First-principles data

## cotunnite-type calcium fluoride, sulfur incorporated on the fluorine sublattice (S_{F}), crystallographic site 4c, frac. coords. [0.48, 0.25, 0.84]
HSE06 results
remark: further charges may be stable
transition level above valence band (0/-1): 4.62 eV
transition level below conduction band (0/-1): 5.40 eV

## KSi2P3 [C2/c], Ge on P's site, site 8f at 0.13 0.19 0.32, in the growth that favours it most
r2SCAN with HSE06 band edges results
formation energy with Fermi level in mid gap: 1.18 eV

## Ag2CoF6 (silver cobalt fluoride) [P42/mnm]
r2SCAN+U results
energy of formation: -1.66 eV per atom

## CaPdF4 (calcium palladium fluoride) [I4/mcm], neutral palladium vacancy (V_{Pd}), μ_Pd at the Pd-rich limit
r²SCAN results
unrelaxed formation energy: 4.06 eV
change of net moment: 2 μB

## rutile titanium dioxide, diffusion of titanium-site gallium via titanium vacancies, q=-5
HSE06 results
remark: The guest and the vacancy have formal charges of one sign, so they may repel, and be kept together only by the definition
migration barrier (within the (0 0 1) plane): 1.43 eV
top of the highest hop in which the guest moves: 1.43 eV

## RuPSe [P21/c], iodine incorporated on the selenium sublattice (I_{Se})
r2SCAN with HSE06 band edges results
zero phonon line (hole capture at charge 0): 0.60 eV
relaxation energy (hole capture at charge 0): 0.20 eV
mean phonon energy (hole capture at charge 0): 30 meV
lower bound on the Huang Rhys factor (hole capture at charge 0): 6.5
classical barrier to nonradiative capture (hole capture at charge 0): 0.21 eV
emission peak if radiative (hole capture at charge 0): 0.41 eV

## Ca2Ir3PdGa4 intermetallic [P-4m2], (100)-oriented surface, CaIr2Ga2 termination above CaIrPdGa2
r²SCAN results
work function: 4.08 eV

## ZnO2 [Pa-3], N on O's site, in equilibrium with the phases into which the crystal would decompose
r2SCAN with HSE06 band edges results
formation energy with Fermi level at valence band top (charge +1): 2.59 eV
formation energy with Fermi level at valence band top (charge 0): 3.36 eV
formation energy with Fermi level at valence band top (charge -1): 5.45 eV